DFT results

α-cristobalite SiO2(101) with 4.9 single silanols per nm², C atom (bonded to H, 2 C and Sc; C-C 1.42 to 1.43 Å, C-Sc 2.43 Å) of intact adsorbed ScCp3, coverage 0.61 per nm² by r2SCAN ΔSCF on r2SCAN+rVV10 geometries (remark: its lab check passed, but had no case like this; partly dissociated, with a bond stretched by over 18%) -> C 1s core-electron binding energy (CEBE) from the adsorbate-free substrate's vacuum level on a scale anchored to one measured line 288.45 eV